{"compound": "gas-phase reaction GaCl2(NEt2) → GaHCl2 + EtN=CHMe", "method": "r2SCAN-D4//PBE0-D3(BJ)", "remark": "not checked against measurements", "ΔH(298 K) of reaction [kJ mol⁻¹]": 109.5}